CH3CHOH adsorbed on CO-precovered Mo(110) with 10.7 CO per nm², slab cell with a surface area of 1.12 nm²; rev-vdW-DF2 (remark: includes a transfer of charge that depends on the cell, and is probably overstated); longest C-H bond length within the adsorbate: 1.11 Å; C-C bond length within the adsorbate: 1.46 Å; C-O bond length within the adsorbate: 1.26 Å; O-H bond length within the adsorbate: 1.08 Å